Calculated properties

Ba6CaAu [I4/mmm] by PET-MAD-S 1.6 (machine-learned potential) (remark: without LO-TO splitting) -> highest-frequency Γ mode without LO–TO splitting 144 1/cm
Sc2In3AlN6 [P3m1] by HSE06 -> atomic volume 11.4 Å^3/atom
PbSi6C3 [R3m] by GFN1-xTB (tight binding) -> density of electronic states g(E) within roughly 0.2 eV on either side of the Fermi level 0.172 states/eV per atom
NiCu6Zn [P4/mmm], -1.5% biaxial strain in the (001) plane by PBEsol -> atomic volume 11.3 Å^3/atom